Simulation summary

## Sc3Ga2N5 (C2/m)
PET-OMAD-S+D3(BJ) (machine-learned potential) results
lowest zone-center optical phonon frequency (negative if imaginary): 132.1 cm⁻¹

## trigonal Fe3CoPtNi (P3m1), neutral V(Ni), 36-atom supercell, elemental reference states
LDA results
defect formation enthalpy ΔHf: 1.36 eV